At the ωB97X-D3(BJ) level, the product complex of the gas-phase protolysis Ir(acac)3 + HCl → Ir(acac)2Cl + Hacac (singlet; Hacac: acetylacetone (enol), acac: acetylacetonate) shows a hydrogen–oxygen distance for the bond that the reaction forms of 0.99 Å and a H-O Mayer bond order (bond formed by the reaction) of 0.90.

At the ωB97X-D3(BJ) level, the transition state of the gas-phase reaction CoCp(CO) + Si(OH)(CH3)(OSiH3)2 → CoH(OSi(CH3)(OSiH3)2)Cp(CO) (triplet path; second reactant: a molecular model of a silanol beside a methyl; surface modeled: a low-k organosilicate) shows a bond-breaking H···O distance of 1.57 Å, a bond order (Mayer) of the H–O bond undergoing cleavage of 0.13, a forming Co–H bond length of 1.47 Å, a forming-bond Co-H Mayer BO of 0.66, a forming Co–O bond length of 1.94 Å and a forming-bond Co-O Mayer BO of 0.59.

According to ωB97X-D3(BJ), the reactant complex of the gas-phase reaction CH3C(O)OH + Si(NH2)(OSiH3)3 → NH3 + Si(OSiH3)3(OC(O)(CH3)) (singlet; second reactant: a molecular model of an amino group on oxide; surface modeled: silicon oxynitride) has a r(H–O) of the scissile bond of 1.00 Å, a bond order (Mayer) of the H–O bond broken on going from reactants to products of 0.89, a r(Si–N) of the scissile bond of 1.74 Å, a bond order (Mayer) of the Si–N bond broken on going from reactants to products of 1.13, a hydrogen–nitrogen distance for the bond that the reaction forms of 1.77 Å and a H-N Mayer bond order (bond formed by the reaction) of 0.13.

According to ωB97X-D3(BJ), the gas-phase reaction H2O + Si(OCH3)(OSiH3)3 → CH3OH + Si(OH)(OSiH3)3 (second reactant: a molecular model of a methoxy group; surface modeled: silica) has a H–O bond distance (reacting bond, first reactant) of 0.96 Å, a Mayer bond index for the H-O bond that reacts in the first reactant of 1.00, a length of the silicon–oxygen bond that reacts in the second reactant of 1.62 Å, a BO_Mayer(Si–O) of the reacting bond in reactant 2 of 1.24 and a Hirshfeld atomic charge of Si at the reaction center in reactant 2 of 0.6 e.

According to r²SCAN, the H-O pair (interstitial H and interstitial O) in CuAl₂ (copper dialuminide) (I4/mcm, No. 140) (theta-phase crystal structure, 96 atomic sites per supercell) has a H–O interatomic distance (most energetically favourable geometry identified) of 2.90 Å.

According to ωB97X-D3(BJ), the transition state for gas-phase addition of CH₃OH to RuOF₄ to form Ru(CH₃O)(OH)F₄ (triplet channel) (remark: spin-contaminated) has a bond-breaking H···O distance of 1.30 Å, a bond order (Mayer) of the H–O bond undergoing cleavage of 0.35, a forming Ru–O bond length of 1.96 Å, a forming-bond Ru-O Mayer BO of 0.73, a forming H–O bond length of 1.17 Å and a forming-bond H-O Mayer BO of 0.57.

At the ωB97X-D3(BJ) level, the prereaction complex for the Si(CH₃)₃(OSi(OH)(OSiH₃)₂) + CH₃OH channel of the gas-phase Si(CH₃)₃(OCH₃) + Si(OH)₂(OSiH₃)₂ reaction (singlet; second reactant: a molecular model of a geminal silanol; surface modeled: silica) shows a hydrogen–oxygen distance for the bond that the reaction forms of 1.78 Å and a H-O Mayer bond order (bond formed by the reaction) of 0.06.

According to ωB97X-D3(BJ), the transition state of the gas-phase protolysis Pt(acac)2 + N2H4 → Pt(NH2NH)(acac) + Hacac (singlet path; Hacac: acetylacetone (enol), acac: acetylacetonate) has a forming H–O bond length of 0.99 Å and a forming-bond H-O Mayer BO of 0.82.

According to ωB97X-D3(BJ), the reactant-complex minimum on the gas-phase potential energy surface for CH₃C(O)OH + cyclo[OSiH₂OSiH₂OSiH₂] → CH₃C(O)OSiH₂OSiH₂OSiH₂OH (singlet; second reactant: a molecular model of a siloxane ring of three Si; surface modeled: silica) has a r(H–O) of the scissile bond of 0.98 Å, a bond order (Mayer) of the H–O bond broken on going from reactants to products of 0.93, a r(Si–O) of the scissile bond of 1.66 Å, a bond order (Mayer) of the Si–O bond broken on going from reactants to products of 1.04, a hydrogen–oxygen distance for the bond that the reaction forms of 1.96 Å and a H-O Mayer bond order (bond formed by the reaction) of 0.05.

According to ωB97X-D3(BJ), the gas-phase reaction Ru(chd)(CO)2 + Si(OOH)(OSiH3)3 → RuH(OOSi(OSiH3)3)(chd)(CO)2 (second reactant: a molecular model of a hydroperoxide; surface modeled: silica; chd: 1,3-cyclohexadiene) (remark: a species has a lower, rearranged form) has a H···O separation in the product after cleavage of this bond of 2.46 Å, a Mayer's bond order for the ruptured hydrogen-oxygen bond in the reaction product of 0.00, a length of the newly formed Ru–H bond in the product of 1.56 Å, a Mayer bond order of the new Ru-H bond in the product of 0.90, a length of the newly formed Ru–O bond in the product of 2.08 Å and a Mayer bond order of the new Ru-O bond in the product of 0.41.

At the ωB97X-D3(BJ) level, the reactant complex of the gas-phase reaction Hf(CH3O)3Cp + SiH(OSiH3)3 → Hf(Si(OSiH3)3)(CH3O)2Cp + CH3OH (singlet; second reactant: a molecular model of a hydride; surface modeled: silica) shows a hydrogen–oxygen distance for the bond that the reaction forms of 2.63 Å and a H-O Mayer bond order (bond formed by the reaction) of 0.00.

According to ωB97X-D3(BJ), the reactant complex (RC) for the addition reaction WOCl₄ + H₂O → W(OH)₂Cl₄ in the gas phase (2S+1 = 1) has a r(H–O) of the scissile bond of 0.97 Å, a bond order (Mayer) of the H–O bond broken on going from reactants to products of 0.95, a tungsten–oxygen distance for the bond that the reaction forms of 2.41 Å, a W-O Mayer bond order (bond formed by the reaction) of 0.28, a hydrogen–oxygen distance for the bond that the reaction forms of 4.51 Å and a H-O Mayer bond order (bond formed by the reaction) of 0.00.

According to ωB97X-V, the transition state of the gas-phase reaction MoOCl4 + HOSiH2OSiH2OH → Mo(OSiH2OSiH2OH)(OH)Cl4 (singlet path; second reactant: a molecular model of a pair of neighbouring silanols; surface modeled: silica) has a bond-breaking H···O distance of 1.35 Å, a bond order (Mayer) of the H–O bond undergoing cleavage of 0.27, a forming Mo–O bond length of 2.06 Å, a forming-bond Mo-O Mayer BO of 0.63, a forming H–O bond length of 1.12 Å and a forming-bond H-O Mayer BO of 0.61.

At the ωB97X-D3(BJ) level, the product complex of the gas-phase reaction Hf(CH3CH(CH3)O)4 + SiH3OH → Hf(CH3CH(CH3)O)3(OSiH3) + CH3CH(CH3)OH (singlet; second reactant: a molecular model of a lone silanol, in its smallest model; surface modeled: silica) shows a hydrogen–oxygen distance for the bond that the reaction forms of 0.97 Å and a H-O Mayer bond order (bond formed by the reaction) of 0.93.

According to ωB97X-D3(BJ), the reactant complex of the gas-phase protolysis Cu(acac)2 + HCOOH → Cu(HCOO)(acac) + Hacac (doublet; Hacac: acetylacetone (enol), acac: acetylacetonate) has a hydrogen–oxygen distance for the bond that the reaction forms of 1.72 Å and a H-O Mayer bond order (bond formed by the reaction) of 0.09.

According to ωB97X-D3(BJ), the reactant-complex minimum on the gas-phase potential energy surface for CH₃CH₂OH + cyclo[OSiH₂OSiH₂OSiH₂OSiH₂] → CH₃CH₂OSiH₂OSiH₂OSiH₂OSiH₂OH (singlet; second reactant: a molecular model of a siloxane ring of four Si; surface modeled: silica) has a r(H–O) of the scissile bond of 0.96 Å, a bond order (Mayer) of the H–O bond broken on going from reactants to products of 0.96, a r(Si–O) of the scissile bond of 1.63 Å, a bond order (Mayer) of the Si–O bond broken on going from reactants to products of 1.11, a hydrogen–oxygen distance for the bond that the reaction forms of 2.66 Å and a H-O Mayer bond order (bond formed by the reaction) of 0.00.